binary-encounter-Bethe (BEB) theory on G0W0 levels//ωB97X-D3(BJ) predicts that gaseous Zr(OMe)4(NH3) (name: amminetetramethoxozirconium) (remark: not checked against measurements) has a maximum total EI cross section of 28.6 Å² and an electron energy at which the ionization cross section peaks of 80 eV.
DD-r2SCAN predicts that a pair made of an oxygen monovacancy and sulfur on the oxygen site in sapphire (Al₂O₃) (in the lowest form on its migration path) (remark: a rival form or path lies close; not checked against measurements) has a P_min (q = 0), lowest principal value of the elastic dipole tensor Pij (P > 0 for expansion) of 14.9 eV, an intermediate principal elastic dipole component, charge 0 (sign convention: positive = expansive) of 19.5 eV and a largest principal value of the elastic dipole tensor in charge state 0 (positive for lattice expansion) of 29.8 eV.
HSE predicts that cation-substituted wurtzite AlN with 25 Mg and 25 Hf atoms per 100 cation sites and the dopants filling whole columns normal to the basal plane (stress-free, Al24Mg12Hf12N48 cell, single domain) (remark: not checked against measurements) has a second-order elastic constant C11 of 292 GPa, a second-order elastic constant C12 of 146 GPa, a second-order elastic constant C13 of 120 GPa, a second-order elastic constant C33 of 199 GPa and a second-order elastic constant C44 of 108 GPa.
GGA-PBEsol gives the band of the umbrella of CH3 bonded to C (2 modes per cell) at the reacting site after the step O-H* + AlEt3 → O-AlEt2* + C2H6 on hydroxylated m-HfO₂(1̄11) (2.3 terminal OH and 2.3 μ-OH per nm²) (1.3 nm² cell) (remark: such values missed their lab check in r2SCAN+rVV10; the product may have lower forms) a harmonic band position averaged over modes with intensities as weights of 1322 cm^-1.
r²SCAN predicts that Ta-doped anatase TiO₂ (I41/amd) with 3.12% of the Ti sites substituted (9.1×10²⁰ cm⁻³) (periodic array of neutral dopants, at the undoped r2SCAN lattice, no spin-orbit coupling) (remark: not checked against measurements) has an εF − εc for rigid undoped-host bands at matched electron concentration of 0.317 eV and a rigid-band density of states at the Fermi level of the undoped host at the same electron concentration of 5.3e+21 per eV per cm³.
r2SCAN+rVV10 predicts that the W adatom on pseudomorphic 2 ML Pd/Mo(110) (remark: this method missed its lab check on metal adatoms; a lower site may have been missed; the added element's arrangement is assumed; one such structure, met by chance) has an atomic adsorption energy with respect to the isolated atom, once incorporated into or reconstructing the surface of -7.163 eV.
r2SCAN+rVV10 predicts that an individual H atom on the (100) surface of Pt has a shortest interatomic distance to Pt at the equilibrium adsorption site (lowest in energy) of 1.74 Å, an adatom height at the lowest-energy site, relative to the outermost atom of the clean surface of 1.10 Å, a Bader charge at the most stable site of -0.05 e and a magnitude of the adatom's Hirshfeld magnetic moment (spin only) at the lowest-energy site of 0.00 μ_B.
RPBE predicts that an individual Re atom on the (100) surface of Rh (remark: the same calculation in r2SCAN+rVV10 missed its lab check on metal adatoms; the adatom is metastable, as it's lower once it enters or rearranges the surface) has an energy of adsorption from the free atom (negative for stable adsorption) of -5.551 eV.
RPBE//rev-vdW-DF2 gives SiH3 adsorbed on Si-terminated PtSi(011) (axes b < a < c) precovered with 3.8 CH2CHCH2 per nm² (1.58 nm² cell) (remark: the same calculation in rev-vdW-DF2 missed its lab check on clean surfaces) a formation energy relative to SiH₄(g) and H₂(g) of -0.14 eV and an adsorption energy penalty vs. the clean surface (positive = weaker binding) of 0.46 eV.
r²SCAN predicts that a pair made of selenium on the sulfur site and oxygen on the sulfur site in 2H-MoS₂ in P6₃/mmc (2H polytype, at the measured lattice, charge 0, C1 symmetry, atom: the defect's O, with 3 Mo as neighbours) has an ωE (stiffest axis, all other atoms clamped) of 523 cm^-1, an Einstein-oscillator wavenumber ν̃_E for one atom vibrating along its second-stiffest axis in an otherwise rigid lattice of 473 cm^-1 and a lowest vibrational wavenumber from the single-atom partial Hessian (all other atoms frozen) of 463 cm^-1.
r2SCAN+rVV10 gives an antiparallel bilayer of Bi2SeTe2 sliding from AbCaB CbAcB to AbCaB AcBaC stacking (sites lettered from the bottom, anions in capitals) (remark: not checked against measurements) a 2D elastic stiffness constant C11 of the monolayer of 66.6 N/m and a 2D elastic stiffness constant C12 of the monolayer of 16.4 N/m.
PBEsol on r2SCAN geometries gives Mg migration by the vacancy mechanism in HfC in Fm-3m (on Hf's site, paired with a vacancy of Hf) (remark: the same calculation in r2SCAN missed its lab check; a lower path may be missing) a Q at fixed vacancy concentration of 3.46 eV.
RPBE predicts that Mo substituting for Si at the (112)[1-10] symmetric tilt grain boundary in C11b WSi2 (one solute atom per 0.82 nm²) (remark: not checked against measurements; the solute relaxes over 1 Å off that site) has a lowest segregation energy, referenced to a substitutional site in bulk WSi₂ (negative values favour segregation) of -2.65 eV.
r2SCAN+rVV10 predicts that a parallel bilayer of H-WTe2 on SnS2 with its upper layer shifted 7/12 of the cell's long diagonal from AbC CaC stacking (sites lettered from the bottom, anions in capitals, strained to a common lattice, AbC AbA is at 1/3) (remark: not checked against measurements; rough, as the gap is nearly or fully closed) has an energy relative to AbC AbA stacking of -0.66 meV per unit cell, a spacing of the atomic planes bounding the van der Waals gap of 3.355 Å and a Δφ (electrostatic potential in vacuum, above minus below) of 197.5 mV.
r²SCAN predicts that a pair made of oxygen on the nitrogen site and a boron-on-nitrogen antisite in h-BN in P6₃/mmc (at the measured lattice, charge -1) has a QTAIM charge on one B atom 2.7 Å away from the defect center (2nd highest of the 3 different values there) of 1.88 e, a Bader charge of one B atom 2.7 Å from the defect center (highest of 3 distinct values at that distance) of 2.25 e, an atoms-in-molecules (AIM) charge of one nitrogen atom 2.9 Å from the defect's center of -2.21 e, a q_Bader(N) averaged over 2 atoms 3.3 Å from the defect center of -2.22 e, a q_Bader(N) averaged over 3 atoms 3.4 Å from the defect center of -2.22 e and a q_Bader(N) averaged over 2 atoms 3.8 Å from the defect center of -2.23 e.
r2SCAN+rVV10 gives SiH₂Cl₂ on the bare TiC(100) surface (coverage 0.82 per nm², intact) (remark: at best metastable, as a reacted form is lower in r2SCAN+rVV10) a shortest bond from adsorbate Cl to surface Ti of 2.73 Å, a shortest bond from adsorbate H to surface Ti of 2.12 Å, a shortest bond from adsorbate Si to surface C of 1.83 Å, a largest Δr(Si–Cl) upon adsorption of 0.126 Å and a largest Δr(Si–H) upon adsorption of 0.095 Å.
PBEsol on rescaled r2SCAN geometries gives a freestanding 0.69-nm-thick (111)-oriented thin film of Al in Fm3̄m (3 atomic layers, with 7.3 Cl atoms/nm² adsorbed in an ordered layer on the top face, 300 K, current along [1-21]) (remark: not checked against measurements; partly reconstructed from the ideal cut; the adsorbed atoms are so close that they probably repel and overlap) a G_bal/G_bal,clean along the same crystal direction of 1.07.
r2SCAN on r2SCAN+rVV10 geometries predicts that a surface O atom (bonded to 2 Ga, and to Ga of the adsorbate; 1.8 Å below the adsorbate-free surface's top heavy atom) beside the adsorbed product of the step O-GaEt2* + H2O → O-GaEt(OH)* + C2H6 (earlier: GaEt3 binds at O-H and loses Et as C2H6) on hydroxylated β-Ga₂O₃(010) surface with 5.8 terminal and 5.8 bridging OH groups per nm² (coverage 0.73 per nm²) (remark: the product may have lower forms) has a ground-state Bader charge of O of -1.28 e and a final-state Bader charge of O, including the core-hole charge of -0.77 e.
HSE06-D3(BJ)//r2SCAN+rVV10 predicts that the etch step *OH + *OH → *O + H2O(g) (H2O forming from OH and a neighbouring OH; once the site has reacted with 2 HF) on clean (110) face of GeO₂ in the tetragonal rutile structure (1.07 nm² cell) (remark: not checked against measurements; other bonds change too; sensitive to the slab's thickness; the initial surface may have a lower form) has a reaction energy (to the separated products, at the best site found) of 1.98 eV.
HSE predicts that tin on the lanthanum site in cubic La₂O₃ (on the 8a site with 6 O neighbours at a mean 2.45 Å) (remark: r2SCAN misplaces the host's 4f levels; the host's gap may be too narrow; this method missed its lab check) has a (+1/−1) CTL above the VBM of 3.22 eV, a (+1/−1) CTL below the CBM of 1.73 eV, a (−1/−3) CTL above the VBM of 4.58 eV and a (−1/−3) CTL below the CBM of 0.37 eV.
r²SCAN gives an O atom (bonded to 1 Ga and 3 Zn; 3.00 Å from the defect) at an O vacancy holding one H (charge -1; as H on metal; the missing O was bonded to 2 Ga and 2 Zn; nearest metals Zn at 1.3 Å, Ga at 1.9 Å, Ga at 2.4 Å, Zn at 2.5 Å and Zn at 2.9 Å) in amorphous In-Ga-Zn oxide (In:Ga:Zn = 1:1:4) (remark: not checked against measurements; a learned potential made the glass; metals trap two of the electrons, and in HSE06 such forms are almost never as stable as charge +1; without the cell's charged background, about 0.2 eV higher per unit of positive charge; with the core hole its sign may differ) an initial-state contribution to the O 1s binding energy shift from the average over O atoms in the defect-free film of 0.33 eV and an initial-state oxygen 1s core-electron binding energy minus that of the same atom without the defect of -0.15 eV.
rev-vdW-DF2 predicts that an ordered monolayer of the carboxylic acid C13H23F3O2 (R-COOH → RCOO* + H*, R = 12,12,12-trifluorododecyl, H* on a surface anion) on unpassivated (110) face of rutile-structured SnO₂ (4.66 molecules per nm², 2 per cell) (remark: not checked against measurements; sensitive to the slab's thickness; not every molecule is bonded to the surface; protons moved, so the layer isn't quite the equation's product) has a monolayer formation energy per molecule from the uncoated substrate and the vapor (negative values favorable) of -2.74 eV and an area-normalised energy of reaction between the uncoated substrate and the vapour (negative when exothermic) of -12.8 eV/nm².
LAK ΔSCF on r2SCAN geometries predicts that an O atom (of a hydroxyl; neighbours Zn at 2.02 Å (which has 4 O), In at 2.12 Å (5 O), In at 2.37 Å (6 O); H at 0.972 Å; 0.97 Å from the defect) at two interstitial H from a split H2 (charge 0; as one H on metal and a hydroxyl; the metals nearest to either H are Zn at 1.7 Å, Zn at 1.8 Å, In at 2.7 Å, Zn at 2.7 Å and Zn at 2.7 Å) in non-crystalline In–Ga–Zn oxide with [In]:[Ga]:[Zn] = 5:1:6 (remark: a learned potential made the glass) has an O 1s core-level binding energy shift relative to the O average in the defect-free film of 2.11 eV.
LAK with a full core hole on r2SCAN geometries gives an O atom (neighbours Ga at 1.84 Å (which has 4 O), Ga at 1.87 Å (5 O), Zn at 2.08 Å (4 O), Zn at 2.17 Å (5 O); 2.47 Å from the defect) at an O vacancy (charge +2; the missing O was bonded to 3 Ga; nearest metals Ga at 2.4 Å, Ga at 2.5 Å, Ga at 2.6 Å, Ga at 2.8 Å and Zn at 3.0 Å) in amorphous Ga-Zn oxide (Ga:Zn = 2:1) (remark: such values missed their lab check; a learned potential made the glass; includes a lasting rearrangement of the glass) an O K-edge XANES onset shift (same atom, with defect minus without) of 0.20 eV and an O K-edge absorption centroid shift relative to the same atom without the defect of -0.20 eV.
ωB97X-D3(BJ) gives the ligand-exchange pathway from TiH₃Cl + SiH₄ to TiH₄ + SiH₃Cl in the gas phase a r_Ti–H (new bond in product 1) of 1.69 Å, a Mayer bond order (MBO) of the newly formed Ti–H bond in the first product of 0.97, a Hirshfeld charge of Ti in the first product of 0.57 e, a r(Si–Cl) for the bond formed in the second product of 2.05 Å, a Mayer bond order (MBO) of the newly formed Si–Cl bond in the second product of 1.13 and a Hirshfeld charge at the Si center of the second product of 0.34 e.
rev-vdW-DF2 gives the reaction Ru(EtCp)2(g) + Al(C2H5)3(g) → RuAl(s) + 7/2 CH3CCH(g) + 19/4 C2H4(g) (remark: this method missed its lab check, putting depositions too far uphill) an electronic energy change of the reaction, ΔE of 8.32 eV, a Gibbs free energy change at 200 °C for gaseous reactants and products each at 1 bar of 2.79 eV, a Gibbs free energy change at 300 °C for gaseous reactants and products each at 1 bar of 1.75 eV and a Gibbs free energy change at 400 °C for gaseous reactants and products each at 1 bar of 0.73 eV.
rev-vdW-DF2 predicts that the dissociation of adsorbed (CH₃)₃CNH₂ into CH₃C(CH₂)(CH₃)NH₂* and H* on Ru(0001) bearing 1.3 1,5-cyclooctadiene per nm² (1.59 nm² cell, cod: 1,5-cyclooctadiene) has a dTS(C-H), breaking bond of 1.54 Å, a magnitude of the TS imaginary frequency with the slab atoms held fixed of 993 cm^-1, a total net Bader charge of the adsorbed species in the TS geometry of -0.11 e and a zero-point energy correction to the forward activation energy of -0.17 eV.
rev-vdW-DF2 on r2SCAN+rVV10 geometries gives one He atom in amorphous Y2Si2O7 (remark: not checked against measurements; a learned potential made the glass) a ΔE_sol (free gas → lowest-energy site, negative if exothermic, median over 5 cells) of 0.07 eV.
scalar-relativistic CCSD(T) predicts that an isolated neutral Lu–Re atom pair (lowest electronic state found, relative to the separate atoms) (remark: not checked against measurements; lacks spin-orbit coupling, which matters here) has a pair interaction energy at an interatomic distance of 1.8 Å of 3.432 eV.
RPBE ΔSCF on r2SCAN+rVV10 geometries gives an N atom (in NH2; bonded to 2 H, and to 2 Cu of the surface) of the adsorbed product of the step NH3 → NH2* + H* (NH3 dissociates at a bond to H) on clean Cu(111) (coverage 1.14 per nm²) (remark: not checked against measurements; the product may have lower forms) a XPS chemical shift of N 1s vs. N bonded to 3 H in NH₃(g) (adsorbate-free surface work function added) of -3.33 eV.
B3LYP-D4/C-PCM predicts that the second transition state in the aqueous cleavage of the Si-O bond of Si(OH)3-OSi(CH3)3 (a cluster model of a silylated oxide or low-k film) by OH⁻ (3 further explicit waters, etchant at 1 mol/L, associative path; at this point: Si-O breaks) has a d(Si–O) for the bond to the leaving group of 2.268 Å and an imaginary-mode frequency νi (magnitude) of 175 cm^-1.
r²SCAN predicts that Si substitution for Ir at the coincidence-lattice interface between IrAl(110) and O-terminated α-quartz SiO₂(0001) (substituting on the most open Ir site, one solute atom per 1.27 nm², matched at 10:6 surface cells, rotated by 0°, SiO2 strained by 1.4% and -0.6%) (remark: not checked against measurements; an idealized interface, with no sites tried inside the SiO2; the partner has distorted; the host has moments that may be an artifact) has an energy of the segregated solute minus that of the solute on a substitutional site in bulk IrAl of -6.11 eV.